{"compound": "AuCu4In2Sn", "space_group": "Pmm2, orthorhombic", "method": "optB86b-vdW", "density of states within about 0.4 eV of the Fermi energy [states/eV per atom]": 0.371}
{"compound": "NiRe2O8", "space_group": "P-3m1", "system": "+2% biaxial strain in the (0001) plane", "method": "SCAN+rVV10", "maximum site-projected spin moment [μB]": 1.714, "strain energy [meV per atom]": 3.621, "⟨σ_∥⟩ (tension positive) [GPa]": 1.819}